DFT results

| formula | symmetry | system | theory | remark | result | experiment |
|---|---|---|---|---|---|---|
| PdCa2O2Cl2 | I4/mmm | - | SevenNet-0 (machine-learned potential) | without LO-TO splitting | highest phonon wavenumber at q = 0 (without LO–TO splitting) 556 cm⁻¹ | - |
| AuScO2 | P63/mmc | -1.5% biaxial strain in the (0001) plane | HSE06 | doubtful: the step to a band edge, which was taken from another method's bands, may not hold here | calculated band gap 2.97 eV | - |
| NiTiHf2Si8 | Pm | - | PBE | - | DOS near E_F (about ±0.4 eV) 0.276 states/eV per atom | - |
| Nb2Ta2Si3Ge | Pm | - | PBEsol | - | average distance from the Ta site to its 12 nearest neighbors 2.855 Å | - |
| Pt2MoSi3 | Pmc2_1 | - | PBEsol | - | DOS near E_F (about ±0.4 eV) 0.221 states/eV per atom | - |
| NbTiO4 | I-4m2 | +1.5% uniaxial deformation along [100] | PBE | - | DOS near E_F (about ±0.2 eV) 0.570 states/eV per atom; DOS spin polarization near E_F 65.93 %; largest atomic spin magnetic moment 0.340 μ_B; strain energy E_s 0.859 meV per atom; uniaxial normal stress (compression negative) 1.475 GPa | - |
| Au3AgO2 | R-3m | - | PBEsol | - | lowest ω_opt(Γ) (< 0 if imaginary) 61.46 cm⁻¹ | - |
| GaInO3 | Cm | - | PBEsol | - | calculated band gap 1.16 eV | GaInO3 (β-Ga2O3 type, C2/m): band gap 3.3 eV (approximate) |
| vacancy-ordered double perovskite PtK2Br6 | - | +3% (001) biaxial strain | LDA | - | calculated band gap 0.64 eV | - |
| W3V2 | C2/m | +1.2% uniaxial deformation along [001] | PET-MAD-S 1.6 (machine-learned potential) | - | volume 15.1 Å³/atom | - |
| Si2GeN4 | P2_1/m | - | GFN1-xTB (tight binding) | without LO-TO splitting | highest phonon wavenumber at q = 0 (without LO–TO splitting) 858 cm⁻¹ | - |
| Mn4Zn3BaO12 | Im-3 | - | PBE+U | - | E_f -1.86 eV/atom | - |